r2SCAN+SOC predicts that Ca2RhCuGa (Imm2) has a mean atomic volume of 20.5 Å³ per atom.